Relaxed structures from a DFT study of these cases:
- an O vacancy with added 2 H near the interface of monoclinic HfO2(001) on amorphous SiO2
- an O vacancy near the interface of monoclinic HfO2(001) on amorphous SiO2

They can include metastable forms and reference structures, such as a clean host or a free molecule. Learned potentials proposed many of the starting structures, and made any amorphous part.

A periodic cell (H2Hf50O177Si39, charge -1, net moment 1 μB), relaxed in r2SCAN:
268
Lattice="11.4649 0 0 0.1224 11.5557 0 0 0 26.6217" pbc="T T T"
O 10.493 1.846 0.099
O 0.525 4.096 0.053
O 2.874 8.66 0.083
O 7.934 8.853 0.115
O 3.452 11.337 0.088
O 1.167 6.744 0.201
O 6.148 4.186 0.299
O 2.768 2.314 0.5
O 9.639 5.313 0.533
O 0.581 9.325 0.508
O 7.45 0.273 0.607
O 5.453 7.042 0.746
Hf 5.676 11.425 0.7
Hf 3.545 6.801 0.957
Hf 9.99 9.033 0.985
Hf 0.774 2.251 1.228
Hf 7.752 4.511 1.248
Hf 9.117 0.805 1.404
Hf 4.725 3.212 1.391
Hf 0.128 5.601 1.594
Hf 2.406 10.114 1.552
O 3.612 4.919 1.745
Hf 6.817 8.005 1.691
O 1.191 0.333 1.766
O 8.308 2.706 1.8
O 5.862 9.754 1.896
O 10.626 7.373 2.001
O 5.467 1.458 2.35
O 10.124 10.706 2.388
O 0.909 3.789 2.544
O 7.742 6.184 2.466
O 3.29 8.371 2.56
O 10.809 1.764 2.737
O 8.611 8.685 2.729
O 6.291 4.035 2.822
O 1.678 6.289 2.817
O 3.856 10.981 2.78
O 3.543 2.873 3.221
O 10.325 5.138 3.234
O 8.133 0.575 3.276
O 1.24 9.754 3.257
O 5.876 7.598 3.494
Hf 0.213 0.024 3.657
Hf 7.147 2.317 3.697
Hf 2.619 4.639 3.708
Hf 9.491 6.994 3.73
Hf 4.836 9.375 3.764
Hf 3.976 1.076 4.034
Hf 1.772 7.955 4.132
Hf 8.662 10.321 4.108
Hf 10.859 3.375 4.166
Hf 6.318 5.71 4.19
O 1.937 0.809 4.398
O 8.855 3.06 4.504
O 4.321 5.402 4.479
O 6.652 10.038 4.47
O 11.227 7.575 4.562
O 5.862 1.351 5.019
O 10.545 10.582 5.032
O 1.314 3.661 5.099
O 8.223 5.955 5.121
O 3.645 8.276 5.156
O 11.154 1.495 5.331
O 6.609 3.816 5.386
O 2.064 6.104 5.417
O 8.955 8.413 5.386
O 4.379 10.75 5.363
O 3.593 2.077 5.891
O 1.359 9.008 5.892
O 8.275 11.328 5.919
O 10.502 4.406 5.96
O 5.952 6.621 6.053
Hf 1.592 1.758 6.29
Hf 6.283 10.957 6.335
Hf 8.483 4.088 6.365
Hf 3.921 6.376 6.397
Hf 10.855 8.634 6.358
Hf 9.899 0.442 6.706
Hf 5.319 2.782 6.709
Hf 0.781 5.083 6.806
Hf 7.682 7.381 6.828
Hf 3.101 9.671 6.758
O 2.136 11.465 7.022
O 8.979 2.265 7.125
O 4.38 4.566 7.149
O 6.722 9.147 7.133
O 11.313 6.871 7.234
O 6.214 1.085 7.632
O 10.856 10.302 7.624
O 1.655 3.364 7.707
O 8.575 5.671 7.783
O 3.991 7.981 7.759
O 0.095 1.304 7.939
O 7.02 3.646 7.999
O 4.804 10.551 7.964
O 2.45 5.934 8.053
O 9.348 8.206 8.051
O 1.905 9.291 8.446
O 8.812 0.097 8.508
O 4.267 2.462 8.509
O 11.155 4.708 8.624
O 6.645 7.035 8.699
Hf 7.916 1.899 8.907
Hf 1.074 11.12 8.864
Hf 3.315 4.232 9.002
Hf 10.238 6.523 9.089
Hf 5.587 8.786 9.053
Hf 4.706 0.661 9.255
Hf 0.167 2.894 9.378
Hf 9.349 9.854 9.361
Hf 7.095 5.215 9.467
Hf 2.529 7.625 9.478
O 2.704 0.284 9.613
O 7.332 9.585 9.736
H 3.868 9.482 9.8
O 9.647 2.43 9.873
O 5.114 4.799 9.897
O 0.539 7.09 9.916
O 6.606 0.871 10.217
O 11.244 10.124 10.179
O 2.022 3.146 10.297
O 8.981 5.365 10.417
O 4.474 7.467 10.381
O 0.457 0.973 10.539
O 7.353 3.292 10.548
H 5.235 10.641 10.635
O 2.819 5.536 10.667
O 9.69 7.89 10.735
O 4.318 1.655 11.05
O 2.094 8.763 11.144
O 8.97 10.941 11.134
O 11.26 3.857 11.269
Hf 2.326 1.17 11.51
O 6.739 6.087 11.547
Hf 9.223 3.611 11.599
Hf 7.053 10.389 11.63
Hf 4.719 5.858 11.662
Hf 0.132 8.2 11.716
Hf 3.961 9.413 11.735
Hf 6.142 2.169 11.786
Hf 10.76 11.496 11.823
Hf 1.565 4.553 12.057
O 3.077 11.084 12.239
Hf 8.44 6.998 12.396
O 5.028 3.799 12.544
O 7.673 8.763 12.464
O 1.457 6.817 12.594
O 11.026 9.801 12.702
O 9.651 1.608 12.807
O 2.542 2.844 12.847
O 7.197 0.635 12.878
O 4.016 7.698 12.96
O 0.73 0.63 13.13
O 7.623 3.037 13.051
O 9.368 4.894 13.124
O 5.46 10.428 13.075
O 10.502 7.03 13.194
O 3.302 5.371 13.309
O 4.765 1.519 13.598
Si 8.253 1.66 13.638
Si 3.996 3.025 13.55
Si 2.74 6.878 13.575
O 0.487 4.723 13.697
Si 10.607 5.543 13.961
Si 5.15 11.529 14.22
O 1.606 9.818 14.269
O 8.104 6.878 14.394
Si 0.845 11.279 14.455
O 10.795 11.024 15.039
O 3.846 3.422 15.069
O 2.321 7.401 15.062
O 3.922 10.977 15.074
O 8.194 1.627 15.266
O 6.13 0.181 15.381
Si 1.61 8.782 15.524
O 10.421 5.371 15.57
O 8.952 9.119 15.558
O 1.53 0.405 15.713
Si 8.245 7.654 15.774
O 11.519 8.624 15.931
Si 10.356 9.772 15.983
Si 6.877 1.332 16.214
Si 2.901 11.096 16.3
O 5.983 2.688 16.419
O 6.779 7.835 16.415
Si 4.593 3.538 16.477
O 4.77 5.122 16.742
O 2.422 9.582 16.699
O 9.06 6.923 17.008
Si 10.275 5.864 17.095
O 3.534 2.96 17.545
O 10.263 10.34 17.484
O 3.433 0.302 17.559
O 0.183 6.571 17.59
O 4.577 7.676 17.646
O 7.2 0.749 17.691
Si 6.083 8.296 17.775
Si 4.22 6.109 17.906
O 6.296 9.885 17.87
O 2.644 5.952 18.139
O 10.028 4.705 18.251
Si 3.085 1.662 18.374
O 1.507 1.668 18.696
Si 7.034 11.056 18.708
Si 1.235 6.362 18.788
Si 10.078 10.571 19.054
O 5.021 5.619 19.225
O 6.661 7.685 19.179
O 8.476 10.651 19.353
O 10.734 0.364 19.476
O 1.392 7.717 19.64
O 3.98 1.7 19.703
Si 10.729 4.387 19.709
O 0.674 5.189 19.752
Si 0.391 1.457 19.856
O 10.777 9.362 19.887
O 5.968 11.366 19.885
O 11.038 2.834 19.99
Si 6.158 6.415 20.042
O 7.41 5.454 20.33
Si 0.756 8.918 20.486
O 1.835 10.14 20.454
Si 4.838 0.772 20.696
O 9.817 4.856 20.967
O 1.198 1.01 21.214
O 5.855 1.714 21.513
O 5.46 6.812 21.461
Si 8.343 5.019 21.575
Si 2.211 11.244 21.597
O 3.82 11.54 21.578
O 5.221 4.192 21.977
O 0.561 8.486 22.041
O 7.753 3.602 22.165
Si 6.25 3.004 22.378
Si 5.029 5.699 22.556
O 8.299 6.202 22.707
O 1.721 10.611 23.028
O 3.538 5.836 23.097
Si 0.744 9.336 23.407
O 5.998 5.831 23.846
O 6.056 2.485 23.906
O 10.768 9.818 23.934
Si 7.385 6.612 24.004
O 10.122 0.706 24.323
O 7.097 8.174 24.264
O 11.242 2.988 24.414
O 1.696 4.704 24.359
O 8.273 10.412 24.492
O 3.527 1.442 24.584
Si 3.209 5.194 24.561
O 1.326 8.405 24.591
O 10.691 5.502 24.756
Si 9.801 10.769 24.797
Si 4.801 2.445 24.905
O 4.131 3.904 24.921
Si 0.323 4.367 25.068
Si 11.091 1.612 25.203
O 8.132 6.032 25.324
Si 7.263 9.425 25.306
O 1.123 1.057 25.65
O 3.448 6.243 25.705
O 5.933 10.214 25.721
Si 9.679 6.226 25.785
Si 2.753 1.101 25.975
O 10.131 7.737 25.998
Si 1.373 8.228 26.194
O 5.212 1.851 26.372
O 9.972 10.771 26.412

A periodic cell (H2Hf50O177Si39, charge -2), relaxed in r2SCAN:
268
Lattice="11.4649 0 0 0.1224 11.5557 0 0 0 26.6217" pbc="T T T"
O 10.499 1.844 0.101
O 0.521 4.101 0.057
O 2.869 8.665 0.083
O 7.93 8.852 0.113
O 3.455 11.341 0.083
O 1.16 6.747 0.198
O 6.16 4.194 0.298
O 2.763 2.32 0.491
O 9.636 5.32 0.527
O 0.577 9.33 0.511
O 7.449 0.273 0.611
O 5.444 7.05 0.748
Hf 5.673 11.429 0.72
Hf 3.538 6.808 0.973
Hf 9.986 9.037 0.993
Hf 0.775 2.256 1.237
Hf 7.758 4.513 1.259
Hf 9.115 0.808 1.413
Hf 4.736 3.22 1.399
Hf 0.127 5.607 1.604
Hf 2.407 10.119 1.557
O 3.619 4.922 1.74
Hf 6.815 8.002 1.699
O 1.193 0.338 1.759
O 8.314 2.707 1.798
O 5.867 9.755 1.894
O 10.623 7.376 1.999
O 5.471 1.459 2.347
O 10.126 10.707 2.383
O 0.911 3.795 2.546
O 7.742 6.186 2.468
O 3.292 8.377 2.555
O 10.811 1.766 2.736
O 8.609 8.688 2.727
O 6.293 4.033 2.822
O 1.69 6.294 2.807
O 3.866 10.987 2.767
O 3.546 2.878 3.212
O 10.326 5.143 3.233
O 8.138 0.58 3.278
O 1.246 9.761 3.256
O 5.876 7.6 3.495
Hf 0.216 0.031 3.662
Hf 7.152 2.322 3.711
Hf 2.623 4.643 3.715
Hf 9.487 7 3.743
Hf 4.838 9.38 3.77
Hf 3.98 1.081 4.038
Hf 1.776 7.96 4.144
Hf 8.661 10.322 4.118
Hf 10.862 3.382 4.177
Hf 6.32 5.71 4.205
O 1.94 0.814 4.388
O 8.861 3.065 4.501
O 4.323 5.399 4.48
O 6.652 10.045 4.464
O 11.229 7.576 4.558
O 5.865 1.36 5.017
O 10.548 10.592 5.026
O 1.321 3.671 5.096
O 8.227 5.958 5.121
O 3.647 8.284 5.147
O 11.16 1.503 5.325
O 6.616 3.817 5.387
O 2.067 6.113 5.41
O 8.959 8.42 5.382
O 4.382 10.762 5.355
O 3.593 2.089 5.876
O 1.36 9.008 5.892
O 8.275 11.327 5.919
O 10.509 4.406 5.963
O 5.953 6.617 6.052
Hf 1.596 1.763 6.295
Hf 6.282 10.946 6.35
Hf 8.486 4.094 6.376
Hf 3.922 6.377 6.414
Hf 10.856 8.634 6.364
Hf 9.901 0.448 6.708
Hf 5.32 2.775 6.723
Hf 0.793 5.091 6.82
Hf 3.112 9.681 6.769
Hf 7.668 7.391 6.858
O 2.131 11.477 7.011
O 8.979 2.267 7.12
O 6.714 9.149 7.121
O 4.402 4.566 7.159
O 11.318 6.874 7.233
O 6.214 1.073 7.635
O 10.854 10.304 7.615
O 1.655 3.362 7.703
O 4.008 7.996 7.732
O 8.583 5.663 7.783
O 0.089 1.309 7.931
O 7.023 3.637 7.999
O 2.468 5.923 8.043
O 4.778 10.546 7.962
O 9.352 8.208 8.05
O 1.923 9.322 8.442
O 8.821 0.105 8.503
O 4.246 2.432 8.491
O 11.165 4.712 8.628
O 6.656 7.024 8.703
Hf 7.912 1.897 8.914
Hf 1.069 11.118 8.862
Hf 3.331 4.219 9.013
Hf 10.244 6.528 9.098
Hf 5.539 8.784 9.13
Hf 4.696 0.629 9.266
Hf 0.166 2.889 9.374
Hf 9.335 9.861 9.361
Hf 7.092 5.215 9.474
Hf 2.57 7.655 9.477
O 2.687 0.288 9.615
O 7.337 9.615 9.724
O 9.648 2.433 9.867
O 5.139 4.7 9.915
O 0.529 7.107 9.918
O 6.604 0.877 10.217
O 4.458 7.269 10.237
O 11.237 10.12 10.178
O 2.014 3.123 10.29
O 8.988 5.36 10.416
O 0.442 0.972 10.538
O 7.373 3.284 10.555
H 5.172 10.67 10.593
O 2.809 5.476 10.683
O 9.678 7.889 10.737
O 4.314 1.667 11.046
O 2.091 8.792 11.149
O 8.963 10.958 11.13
H 5.738 8.883 11.182
O 11.259 3.848 11.273
Hf 2.316 1.186 11.503
O 6.746 6.11 11.537
Hf 9.225 3.611 11.599
Hf 4.717 5.852 11.648
Hf 7.054 10.365 11.649
Hf 0.138 8.206 11.702
Hf 3.926 9.449 11.71
Hf 6.135 2.174 11.778
Hf 10.751 11.496 11.816
Hf 1.562 4.539 12.06
O 3.088 11.138 12.265
Hf 8.447 7.01 12.397
O 7.79 8.812 12.536
O 5.034 3.807 12.557
O 1.456 6.819 12.581
O 11.033 9.808 12.703
O 9.647 1.616 12.808
O 7.197 0.64 12.876
O 2.541 2.842 12.857
O 4.034 7.647 12.896
O 0.707 0.65 13.137
O 7.617 3.046 13.057
O 9.366 4.902 13.123
O 5.473 10.443 13.093
O 10.502 7.039 13.205
O 3.278 5.348 13.324
Si 2.751 6.87 13.546
O 4.775 1.538 13.604
Si 8.246 1.668 13.631
Si 3.996 3.039 13.552
O 0.484 4.73 13.709
Si 10.606 5.549 13.958
Si 5.145 11.546 14.216
O 1.61 9.842 14.265
O 8.089 6.858 14.404
Si 0.832 11.291 14.45
O 2.353 7.424 15.033
O 10.788 11.015 15.049
O 3.843 3.417 15.08
O 3.916 11.011 15.085
O 8.193 1.636 15.266
O 6.118 0.198 15.392
Si 1.624 8.791 15.502
O 10.414 5.373 15.573
O 8.957 9.097 15.577
O 1.509 0.416 15.72
Si 8.232 7.639 15.775
O 11.534 8.61 15.913
Si 10.366 9.75 15.979
Si 6.877 1.346 16.21
Si 2.886 11.111 16.297
O 5.991 2.706 16.436
O 6.767 7.841 16.419
Si 4.595 3.546 16.479
O 4.766 5.133 16.745
O 2.419 9.59 16.691
O 9.028 6.898 17.022
Si 10.255 5.855 17.094
O 10.282 10.305 17.489
O 3.405 0.308 17.572
O 3.542 2.973 17.558
O 0.15 6.578 17.608
O 4.564 7.688 17.65
O 7.204 0.76 17.691
Si 6.072 8.305 17.774
Si 4.203 6.121 17.901
O 6.29 9.894 17.875
O 2.626 5.962 18.124
O 10.021 4.685 18.247
Si 3.078 1.676 18.377
O 1.5 1.707 18.705
Si 7.035 11.066 18.702
Si 1.218 6.36 18.786
Si 10.081 10.565 19.05
O 4.992 5.633 19.23
O 6.644 7.693 19.183
O 8.479 10.656 19.345
O 10.741 0.362 19.459
O 3.971 1.705 19.709
Si 10.719 4.381 19.707
O 0.669 5.174 19.745
O 1.378 7.706 19.651
Si 0.386 1.462 19.856
O 10.771 9.367 19.907
O 5.975 11.38 19.886
O 11.017 2.828 20.011
Si 6.138 6.423 20.041
O 7.389 5.457 20.322
Si 0.752 8.914 20.495
O 1.836 10.132 20.455
Si 4.836 0.777 20.696
O 9.803 4.869 20.956
O 1.195 1.003 21.209
O 5.846 1.722 21.519
O 5.449 6.819 21.465
Si 8.329 5.031 21.566
Si 2.211 11.24 21.595
O 3.82 11.536 21.574
O 5.212 4.2 21.981
O 0.562 8.483 22.049
O 7.744 3.612 22.16
Si 6.243 3.013 22.382
Si 5.022 5.706 22.563
O 8.287 6.219 22.69
O 1.721 10.61 23.026
O 3.532 5.846 23.105
Si 0.741 9.339 23.412
O 5.998 5.84 23.845
O 6.058 2.494 23.91
O 10.763 9.827 23.925
Si 7.383 6.627 23.999
O 10.118 0.711 24.323
O 7.089 8.186 24.261
O 11.239 2.991 24.418
O 1.696 4.699 24.363
O 8.269 10.416 24.491
O 3.531 1.451 24.584
Si 3.206 5.201 24.571
O 1.322 8.412 24.595
O 10.694 5.507 24.754
Si 9.797 10.773 24.799
Si 4.802 2.453 24.912
O 4.137 3.914 24.917
Si 0.321 4.37 25.074
Si 11.093 1.612 25.205
O 8.14 6.042 25.306
Si 7.258 9.433 25.312
O 1.126 1.048 25.631
O 3.441 6.251 25.712
O 5.93 10.225 25.723
Si 9.682 6.235 25.783
Si 2.751 1.105 25.973
O 10.133 7.747 25.991
Si 1.368 8.233 26.201
O 5.215 1.861 26.376
O 9.972 10.772 26.408

A periodic cell (H2Hf50O177Si39, charge +2), relaxed in r2SCAN:
268
Lattice="11.4649 0 0 0.1224 11.5557 0 0 0 26.6217" pbc="T T T"
O 0.529 4.084 0.027
O 10.482 1.843 0.072
O 2.883 8.649 0.075
O 7.935 8.857 0.101
O 3.443 11.321 0.096
O 1.183 6.737 0.196
O 6.11 4.166 0.277
O 2.771 2.293 0.499
O 9.647 5.295 0.538
O 0.59 9.311 0.495
O 7.45 0.265 0.593
Hf 5.681 11.409 0.63
O 5.472 7.01 0.738
Hf 3.558 6.785 0.901
Hf 9.994 9.024 0.943
Hf 0.77 2.241 1.186
Hf 7.729 4.511 1.195
Hf 9.121 0.8 1.362
Hf 4.696 3.195 1.351
Hf 2.399 10.098 1.535
Hf 0.129 5.591 1.552
O 3.583 4.911 1.736
Hf 6.815 8.017 1.654
O 1.178 0.315 1.764
O 8.286 2.705 1.779
O 5.825 9.747 1.876
O 10.63 7.367 1.994
O 5.455 1.458 2.351
O 7.74 6.179 2.443
O 10.122 10.704 2.384
O 0.902 3.781 2.521
O 3.278 8.357 2.563
O 10.8 1.761 2.714
O 8.606 8.684 2.712
O 6.282 4.042 2.796
O 1.645 6.284 2.833
O 3.823 10.965 2.816
O 3.528 2.863 3.218
O 10.324 5.13 3.229
O 8.13 0.569 3.259
O 1.234 9.741 3.277
O 5.882 7.599 3.484
Hf 0.201 0.01 3.621
Hf 7.128 2.302 3.635
Hf 2.607 4.631 3.665
Hf 9.492 6.979 3.677
Hf 4.823 9.359 3.739
Hf 3.964 1.071 4.004
Hf 10.843 3.362 4.113
Hf 6.314 5.703 4.128
Hf 1.763 7.941 4.111
Hf 8.66 10.317 4.059
O 1.922 0.811 4.395
O 6.642 10.055 4.449
O 8.838 3.046 4.488
O 4.312 5.41 4.455
O 11.217 7.575 4.565
O 5.855 1.33 5.021
O 10.533 10.553 5.036
O 1.288 3.642 5.085
O 8.213 5.932 5.101
O 3.634 8.261 5.161
O 11.126 1.474 5.316
O 6.583 3.805 5.362
O 2.05 6.081 5.418
O 8.933 8.392 5.371
O 4.373 10.721 5.406
O 3.582 2.064 5.896
O 8.267 11.315 5.911
O 10.482 4.381 5.953
O 5.953 6.608 6.033
O 1.363 8.96 5.962
Hf 1.576 1.76 6.24
Hf 8.469 4.059 6.31
Hf 3.927 6.369 6.331
Hf 10.839 8.626 6.321
Hf 6.286 10.971 6.28
Hf 9.89 0.427 6.666
Hf 5.311 2.781 6.659
Hf 7.704 7.336 6.743
Hf 0.748 5.07 6.752
Hf 3.098 9.658 6.751
O 2.111 11.445 7.01
O 8.939 2.231 7.122
O 4.347 4.561 7.133
O 6.696 9.118 7.088
O 11.286 6.862 7.237
O 6.18 1.076 7.642
O 10.864 10.292 7.635
O 1.642 3.378 7.703
O 8.564 5.661 7.758
O 3.99 7.943 7.772
O 0.072 1.324 7.92
O 7.001 3.633 7.977
O 2.414 5.944 8.05
O 9.326 8.206 8.054
O 4.782 10.508 8.066
O 8.796 0.067 8.513
O 4.267 2.484 8.507
O 11.139 4.72 8.621
O 2.031 9.332 8.6
O 6.639 7.014 8.674
Hf 1.051 11.166 8.813
Hf 7.893 1.861 8.874
Hf 5.693 8.77 8.899
Hf 3.291 4.236 8.952
Hf 10.21 6.509 9.056
Hf 4.663 0.704 9.225
Hf 9.392 9.846 9.335
Hf 0.144 2.909 9.351
Hf 7.085 5.177 9.403
Hf 2.482 7.525 9.404
O 2.683 0.331 9.587
O 7.338 9.579 9.746
O 9.618 2.427 9.85
O 5.074 4.893 9.871
O 0.514 7.14 9.931
O 11.274 10.149 10.181
O 6.539 0.762 10.264
O 2.015 3.183 10.3
O 8.925 5.343 10.383
O 4.388 7.927 10.426
O 0.455 1.004 10.535
O 7.291 3.248 10.514
O 2.839 5.633 10.648
H 5.242 10.183 10.657
O 9.643 7.867 10.776
O 4.307 1.638 11.044
H 1.853 9.743 11.012
O 11.229 3.867 11.244
O 2.068 8.832 11.249
O 9.008 10.925 11.151
Hf 2.317 1.199 11.492
Hf 9.194 3.608 11.565
O 6.679 6.085 11.556
Hf 7.146 10.457 11.627
Hf 4.706 5.791 11.688
Hf 6.134 2.147 11.8
Hf 11.463 8.124 11.792
Hf 10.792 11.525 11.845
Hf 1.526 4.561 12.035
Hf 4.054 9.359 12.019
O 3.06 10.998 12.07
Hf 8.356 6.976 12.422
O 7.44 8.713 12.371
O 5.002 3.823 12.509
O 1.456 6.814 12.57
O 11.031 9.793 12.684
O 9.668 1.623 12.805
O 2.525 2.85 12.832
O 7.234 0.64 12.895
O 7.618 3.035 13.026
O 3.995 7.604 13.043
O 0.806 0.582 13.105
O 9.324 4.911 13.083
O 5.469 10.507 13.069
O 10.461 7.022 13.24
O 3.247 5.305 13.31
O 4.759 1.554 13.572
Si 3.965 3.07 13.561
Si 2.678 6.799 13.635
Si 8.278 1.688 13.661
O 0.445 4.725 13.658
Si 10.552 5.509 13.981
Si 5.051 0.047 14.261
O 1.638 9.778 14.255
O 8.063 6.913 14.38
Si 0.882 11.25 14.46
O 3.929 10.988 15.034
O 10.816 11.024 14.992
O 3.858 3.429 15.079
O 2.268 7.354 15.091
O 8.218 1.666 15.277
O 6.152 0.245 15.393
O 8.972 9.128 15.491
O 10.365 5.309 15.568
Si 1.615 8.774 15.555
O 1.555 0.384 15.704
Si 8.252 7.681 15.781
O 11.527 8.663 15.954
Si 10.351 9.8 15.98
Si 6.906 1.389 16.255
Si 2.937 11.1 16.311
O 6.013 2.743 16.406
O 6.794 7.862 16.418
Si 4.611 3.574 16.499
O 4.771 5.162 16.715
O 2.475 9.576 16.682
O 9.1 6.946 16.973
Si 10.28 5.847 17.1
O 3.485 0.33 17.53
O 0.222 6.525 17.523
O 10.216 10.386 17.456
O 3.565 2.977 17.557
O 4.598 7.705 17.646
O 7.205 0.786 17.714
Si 6.103 8.322 17.791
O 6.328 9.912 17.848
Si 4.245 6.137 17.913
O 2.672 5.966 18.136
O 10.015 4.72 18.265
Si 3.112 1.675 18.386
O 1.533 1.654 18.679
Si 7.041 11.073 18.726
Si 1.248 6.361 18.764
Si 10.078 10.595 19.048
O 5.074 5.628 19.201
O 6.69 7.706 19.183
O 10.755 0.377 19.445
O 8.483 10.677 19.362
O 1.377 7.734 19.584
O 4.002 1.699 19.71
Si 10.743 4.392 19.718
O 0.682 5.201 19.732
Si 0.412 1.462 19.845
O 10.781 9.371 19.846
O 5.959 11.35 19.886
O 11.066 2.84 19.967
Si 6.197 6.425 20.043
O 7.451 5.472 20.337
O 1.837 10.141 20.439
Si 0.754 8.923 20.459
Si 4.843 0.759 20.711
O 9.846 4.848 20.986
O 1.209 1.011 21.204
O 5.873 1.688 21.524
O 5.48 6.806 21.456
Si 8.367 5.005 21.585
Si 2.212 11.239 21.589
O 3.82 11.533 21.584
O 5.241 4.177 21.952
O 0.554 8.481 22.012
O 7.771 3.584 22.156
Si 6.268 2.992 22.366
Si 5.041 5.68 22.532
O 8.318 6.165 22.743
O 1.711 10.603 23.019
O 3.543 5.809 23.063
Si 0.745 9.319 23.381
O 5.988 5.804 23.844
O 6.059 2.488 23.904
O 10.772 9.785 23.94
Si 7.377 6.573 24.012
O 10.13 0.687 24.299
O 1.682 4.725 24.335
O 7.107 8.14 24.263
O 11.252 2.974 24.384
Si 3.207 5.177 24.522
O 8.274 10.402 24.477
O 3.526 1.409 24.572
O 1.334 8.387 24.571
O 10.666 5.479 24.746
Si 9.806 10.754 24.773
Si 4.793 2.428 24.878
O 4.097 3.874 24.923
Si 0.317 4.358 25.034
Si 11.089 1.603 25.172
Si 7.27 9.405 25.271
O 8.102 6.003 25.364
O 1.118 1.06 25.666
O 3.462 6.227 25.671
O 5.935 10.19 25.693
Si 9.664 6.199 25.777
Si 2.753 1.083 25.96
O 10.124 7.71 26
Si 1.384 8.218 26.168
O 5.201 1.825 26.355
O 9.97 10.768 26.399
